Computed values

We ran r2SCAN+SOC on monoclinic NH4AsO2 [P21/c] and found that its spin-splitting energy ΔE (VB) is 0.00 meV, its spin-splitting parameter α of the valence band is 0.00 eV Å, its CB spin splitting is 0.00 meV and its conduction-band spin-splitting coefficient α is 0.00 eV Å.